DFT results

DFT (PBEsol) run on FePd3 (I4/mmm), neutral Pd_Fe, 32-atom simulation cell, Fe-rich chemical potentials finished: formation energy E_f = 0.26 eV
hybrid DFT (HSE06) run on WTiK₂N₄ (I4̄), neutral Ti antisite on the K site (site 1 of 2), 40-site supercell finished: calculated E_LUMO − E_HOMO = 0.000 eV, total magnetic moment per cell = 3 μB, maximum site-projected spin moment = 1.663 μB
DFT (PBEsol) run on PdAu2Sn2Sb2 (C2/m) finished: density of states within about 0.2 eV of the Fermi energy = 0.424 states/eV per atom
hybrid DFT (HSE06) run on MgAg2GeSe4 (I-4) finished: calculated electronic band gap = 1.47 eV
DFT (LDA) run on YNi2In (P63/mmc) finished: density of states within about 0.2 eV of the Fermi energy = 0.685 states/eV per atom
DFT (LDA) run on MnSnSb2O8(010) (Cmmm), 3.4-Å-thick slab (remark: not the ground state) finished: density of states within about 0.2 eV of the Fermi energy = 0.117 states/eV per atom, spin polarization near the Fermi level = -7.13 %, maximum site-projected spin moment = 3.660 μB
hybrid DFT (HSE06) run on La6Rh2CoPt (R3), Pd_Rh (next to 1 Co and 6 La), 1 out of 8 finished: substitution energy = 0.19 eV
hybrid DFT (HSE06) run on IrCuAl2 (Cmme) finished: density of states within about 0.4 eV of the Fermi energy = 0.064 states/eV per atom
mBEEF run on Ta2SnO6(010) (C2/m), 7.7-Å-thick slab (remark: doubtful: it includes the strain energy of another functional's geometry) finished: surface energy per unit area = 0.49 J m-2
PET-OMat-S (machine-learned potential) run on Co2SiGe3 (Pn-3m) finished: bulk modulus B0 = 127 GPa
DFT (PBEsol) run on Ru2Rh (P3m1), Pd substituting for Rh (site 4 of 4), 8.33% Pd finished: a = 2.693 Å, unit cell dimension c = 25.62 Å, average bond length at the dopant site (12 nearest neighbors) = 2.687 Å, volume change per atom = 0.242 %
r2SCAN+rVV10 run on La4O (Pm-3m), F substituting for O, 12.5% F (remark: doubtful) finished: density of states within about 0.4 eV of the Fermi energy = 1.041 states/eV per atom
DFT (r2SCAN) run on RhCoZnSn (F-43m) (remark: doubtful: it includes the strain energy of another functional's geometry) finished: heat of formation = -0.21 eV atom⁻¹
hybrid DFT (HSE06) run on In2Te(0001) (P-3m1), 16.6-Å-thick slab finished: density of states within about 0.2 eV of the Fermi energy = 0.298 states/eV per atom
DFT (LDA) run on D024 TiPt3 (P63/mmc), Zn substituting for Pt (site 2 of 2), 1 in 24 finished: density of states within about 0.4 eV of the Fermi energy = 0.611 states/eV per atom
HISS run on TlPdF3 (Pm-3m), neutral F vacancy, 40-atom cell (remark: doubtful: the cells may be in different spin or electronic states, so their differences needn't come from the stated change) finished: density of states within about 0.4 eV of the Fermi energy = 0.050 states/eV per atom
DFT (PBEsol) run on Al2AsSb(11-20) (P3m1), 10.4-Å-thick slab finished: calculated electronic band gap = 1.05 eV
hybrid DFT (HSE06) run on Ta4WTe10 (Cm), Bi_Te (site 5 of 10), 1 out of 30 finished: density of states within about 0.4 eV of the Fermi energy = 0.471 states/eV per atom
DFT (r2SCAN) run on double perovskite Sr2CuOsO6(100), 10.7-Å-thick slab finished: E_vac − E_CBM = 4.66 eV
DFT (r2SCAN) run on Ti5AlSb2(101) (I4/mcm), 9.2-Å-thick slab finished: average nearest-neighbour interatomic distance = 2.720 Å, film thickness (nucleus to nucleus) = 7.935 Å, minimum interatomic distance = 2.633 Å
DFT (PBEsol) run on Sc2ZrIn(100) (I4/mmm), 10.9-Å-thick slab finished: surface energy per unit area = 1.52 J m-2
PET-OMat-S (machine-learned potential) run on Mg3HfZr2N6 (C2/m) finished: VRH shear modulus G = 122.4 GPa, polycrystalline Young's modulus (Hill) = 297.7 GPa, highest Gamma-point phonon wavenumber of the calculated cell = 628.1 cm^-1, ΔH_mix relative to MgHfN2 (R-3m) and MgZrN2 (R-3m) = 0.633 meV per atom, polycrystalline Poisson's ratio ν (Hill average) = 0.216, isotropic aggregate VP = 7.372 km s⁻¹
r2SCAN+SOC run on Zr8Au(100) (I4/mmm), 19.1-Å-thick slab finished: work function φ = 3.40 eV
DFT (r2SCAN) run on yttrium fluoroselenide (P4/nmm) finished: a = 3.874 Å, unit cell dimension c = 7.078 Å